Computed values

* alpha-aluminum oxide (R-3c, #167), C-for-O substitution, charge +3, C1 symmetry, local vibrational mode: the highest of 2: r²SCAN (remark: its lab check passed, but had no case like this) harmonic wavenumber 1035 cm-1, harmonic wavenumber (¹³C in place of ¹²C at the defect's C) 1010 cm-1, harmonic wavenumber (¹⁸O in place of ¹⁶O at an O 1.42 Å from the defect's C) 1022 cm-1
* bare (0001) face of cobalt, reaction Zr(NMe2)4 → C8H23N4Zr* + H* (by C-H scission; Zr(NMe2)4 = tetrakis(dimethylamido)zirconium), 0.84 nm² cell, gas at 10 Pa: transition-state theory on rev-vdW-DF2//r2SCAN+rVV10 (remark: this method missed its lab check on sticking probabilities; crowded by its periodic images; with estimated vibrations) Arrhenius activation energy of the reaction from the adsorbed state (250 °C) 0.56 eV, log10 of the rate constant of the reaction from the adsorbed state in s⁻¹ (250 °C) 7.8, log10 of the reverse rate constant in s⁻¹ (250 °C) 5.3, log10 of the reaction probability per collision (250 °C) 0.0